We ran r2SCAN on Ca₂AlF₈ (#12) (+1.5% shear, axes [100] and [010]) and found that its lowest optical-branch frequency at the BZ center (negative for an imaginary mode) is 100.6 cm⁻¹.